First-principles data

compound & method & E_f [eV/atom] \\
\hline
double perovskite Ba2ZnMoO6 & LDA & -2.86 \\